Computed values

Crystal, System, Theory, Remark, Result
the gas-phase reaction MoF6 + Si(NH2)(OSiH3)3 → Mo(NH2)F5 + SiF(OSiH3)3, second reactant: a molecular model of an amino group on oxide; surface modeled: silicon oxynitride, r²SCAN-D4//ωB97X-D3(BJ), not checked against measurements, heat of reaction ΔH at 298 K -47.7 kJ mol⁻¹
gas-phase reaction ZrF4 → ZrF3 + F, -, PBE0-D3(BJ), not checked against measurements, ΔH_rxn at 298 K 638.2 kJ mol⁻¹; reaction entropy at 298 K and 1 bar 148 J/(mol K)
gas-phase formation of SiHCl2CH3 and AlH(CH3)2 from SiH2Cl2 and Al(CH3)3 via ligand exchange, -, r²SCAN-D4//ωB97X-D3(BJ), not checked against measurements, heat of reaction ΔH at 298 K -14.9 kJ mol⁻¹
gas-phase reaction RuCl3 + SiH4 → RuHCl2 + SiH3Cl, -, PBE0-D3(BJ), not checked against measurements, "heat of reaction at 298 K (ΔH, negative if exothermic) -62.5 kJ mol⁻¹; reaction entropy at 298 K and 1 bar 12 J/(mol K)"